Computed values

a free-standing (001) slab of polar orthorhombic (Pca21) Hf$_{0.5}$Zr$_{0.5}$O$_{2}$ with 6 cation layers (polar axis c, Hf and Zr in alternate planes, with 1 HF taken up on each face per 26 Å² cell, faces named by its polarization as cut) was studied in r²SCAN+rVV10 (remark: not checked against measurements; the film left that phase as it relaxed, and what it became depends on the search), where its mean d(M–F_2c) at the P⁺ surface equals 2.13 Å, its mean net Bader charge of F coordinated to 2 metal atoms at the positive polar face equals -0.76 e, its mean d(M–O_3c) at the P⁺ surface equals 2.09 Å and its mean net Bader charge of O coordinated to 3 metal atoms at the positive polar face equals -1.31 e.